Computed values

Crystal  Symmetry  Case  Theory  Remark  Result
monoclinic ordered GeS0.25Se0.75  Pm  aluminum at the germanium position (AlGe) (site 1 of 4), 6.25% Al substitution  rev-vdW-DF2  -  lattice constant a 4.315 Å; lattice constant b 3.825 Å; lattice constant c 10.96 Å; mean distance from the doped site to its 3 nearest neighbours 2.517 Å; change in volume per atom -1.518 %
AlSe  C2/m  -  SevenNet-l3i5+D3(BJ) (machine-learned potential)  -  volume 25.1 Å³ per atom
trigonal lead tin carbide PbSn2C3  P3m1  aluminum at the tin position (AlSn) (site 2 of 2), 1 of 8 replaced  PBEsol  doubtful  net spin moment of the cell 0.168 μB; largest spin moment on one atom 0.008 μB
Cs2O6BrCl  Cm  (010) surface, 6.4 Å film  MACE-MPA-0 (machine-learned potential)  -  surface energy 0.17 J/m²
Al3BNP3  Amm2  -  PBEsol  -  formation energy -0.58 eV per atom
fluorite-type CoSi2  Fm-3m  aluminum at the cobalt position (AlCo), 1 of 8 replaced  r2SCAN  -  substitution energy 2.52 eV
monoclinic TaNbW2S5O3  Cm  -  PBE  -  formation energy -1.17 eV per atom
trigonal ordered Si0.25Ge0.75O2  P3  -  MACE-MPA-0 (machine-learned potential)  -  highest zone-centre vibration of the computed cell 1092 cm⁻¹
monoclinic AgPS3 (110)  C2/m  5.7 Å thick layer  vdW-DF-cx  doubtful: it includes the strain energy of another functional's geometry  surface energy 0.22 J/m²
orthorhombic titanium palladium silicide TiPdSi2 (010)  Pmn2_1  17.2 Å thick layer  r2SCAN  doubtful: it includes the strain energy of another functional's geometry  surface energy 0.80 J/m²
trigonal ordered AlAs0.5Sb0.5  P3m1  neutral antimony-on-aluminum antisite (SbAl) (next to 1 As and 3 Sb), vs. pure elements, 36 atoms/cell  PBE+D4  doubtful: it includes the strain energy of another functional's geometry  formation energy 1.91 eV
rhombohedral manganese selenide MnSe  R-3m  neutral manganese vacancy defect (VMn), Se-rich environment, 28 atoms per supercell  PET-OMat-S (machine-learned potential)  -  formation energy -1.16 eV